Calculated properties

Si0.5Ge0.5(100)-(2×1), with one H on each dimer atom, then modified (added O: 13.1 per nm²), recoil ejection of SiO from the surface, kick along the outward normal to the group SiO as a whole with ligands that it shared with its neighbours, which has 3 Si-O and 1 O-Si bonds to the surface and whose Si lies 4.83 Å below the highest atom, 1.22 nm² cell at 0 K, one trajectory after a recoil of 22.4 eV; r2SCAN molecular dynamics; mag. moment on the SiO (atomic spheres, 224.56 fs): 0.00 μB